Computed values

MnRu5 (Amm2, no. 38); MS-PBEl (remark: doubtful: it includes the strain energy of another functional's geometry); E_form 0.05 eV/atom
(100) ordered CdS0.5Te0.5 surface (Pmn2_1, no. 31), film thickness 10.9 Å; HSEsol; conduction band minimum below the vacuum level 3.94 eV
NaICl2 (P6_3/mmc, no. 194), selenium substitutional on iodine, 1/8 substitution; SCAN; total spin magnetic moment of the cell 1 μ_B; maximum site-projected spin moment 0.511 μ_B
K3H2F (Immm), O substituting for F, 1 in 5; HISS; calculated energy separation between the highest filled and lowest empty states 3.075 eV; total spin magnetic moment of the cell 1 μ_B; maximum site-projected spin moment 0.951 μ_B